Calculated properties

formula & case & functional & remark & result \\
\hline
α-In2Se3-type monolayer of Ga2Se3 in its polar form & the polar form is taken with its fourfold metal below and sixfold above, doped by two symmetric gates, carriers at 300 K, atoms held fixed & r2SCAN+rVV10 & not checked against measurements; rough if the carriers fill a light pocket & Fermi level relative to the valence band maximum at a hole density of 10×10¹³ cm⁻² -64 meV; Fermi level relative to the valence band maximum at a hole density of 3×10¹³ cm⁻² -3 meV; Fermi level relative to the valence band maximum at a hole density of 1×10¹³ cm⁻² 35 meV; Fermi-level offset E$_F$ − E$_c$ at an n-type sheet carrier concentration of 1×10¹³ cm⁻² 11 meV; Fermi-level offset E$_F$ − E$_c$ at an n-type sheet carrier concentration of 3×10¹³ cm⁻² 77 meV \\
Ga vacancy with added H near the interface of amorphous SiO2 on amorphous InGaZnO4 (model 2) & 2.4 angstroms inside the InGaZnO$_4$ (amorphous) from interface 1 & r2SCAN & one site in one model; includes a wider rearrangement of the stack; binding against interstitial H probably comes from the glass's unlike sites, not an attraction; the defect moves or rebonds away from this site; not checked against measurements & energy to release H to an interstitial site 5.0 Å into amorphous InGaZnO$_4$, Fermi level at mid-gap of amorphous InGaZnO$_4$ 0.71 eV \\